Simulation summary

rev-vdW-DF2 predicts that P_ad on Ir(211) has a shortest bond from adsorbate P to surface Ir of 2.39 Å.